| Compound | Method | Remark | Energy of dissociation at 0 K [eV] |
|---|---|---|---|
| gas-phase dissociation SiMe2(SH)⁻ → SiMe2 + SH⁻ | ωB97M-V//ωB97X-D3(BJ) | not checked against measurements | 1.95 |
| gas-phase dissociation Se(SiMe3)Cl⁺ → SeCl⁺ + SiMe3 | ωB97M-V//ωB97X-D3(BJ) | not checked against measurements | 4.41 |
| gas-phase release of a singly charged oxygen cation from SeO<sub>2</sub>F<sub>2</sub>⁺ to form SeOF<sub>2</sub> | ωB97M-V//ωB97X-D3(BJ) | not checked against measurements | 3.19 |
| dissociation of TaOF⁻ into TaF and O⁻ in the gas phase | ωB97M-V//ωB97X-D3(BJ) | not checked against measurements | 7.87 |
| gas-phase dissociation Ga(NHMe)⁺ → Ga + NHMe⁺ (rearranged) | ωB97M-V//ωB97X-D3(BJ) | not checked against measurements | 1.45 |
| gas-phase dissociation AlCl3(PMe3)⁺ → AlCl2(PMe3) + Cl⁺ | ωB97M-V//ωB97X-D3(BJ) | not checked against measurements | 9.27 |
| gas-phase dissociation SnMe(OMe)2⁺ → Sn(OMe)2 + CH3⁺ | ωB97M-V//ωB97X-D3(BJ) | not checked against measurements | 3.51 |
| reaction TiCl<sub>2</sub>(OH)⁺(g) → TiCl(OH)⁺(g) + Cl(g) | ωB97M-V//ωB97X-D3(BJ) | not checked against measurements | 3.38 |
| dissociation of gaseous VCl<sub>3</sub>(NCO)⁻ into VCl<sub>3</sub> and NCO⁻ | ωB97M-V//ωB97X-D3(BJ) | not checked against measurements; far from the other functionals | 3.79 |
| dissociation of TiH<sub>2</sub>F⁻ into TiHF and H⁻ in the gas phase | ωB97M-V//ωB97X-D3(BJ) | not checked against measurements | 3.08 |
| splitting of a free, rearranged MoO<sub>2</sub>H<sub>2</sub>⁺ ion into neutral Mo(O)H<sub>2</sub> and a singly charged oxygen cation | ωB97M-V//ωB97X-D3(BJ) | not checked against measurements | 11.61 |
| dissociation of ZrF<sub>4</sub>(AsH<sub>3</sub>)⁻ into ZrF<sub>3</sub>(AsH<sub>3</sub>) and F⁻ in the gas phase | ωB97M-V//ωB97X-D3(BJ) | not checked against measurements | 3.74 |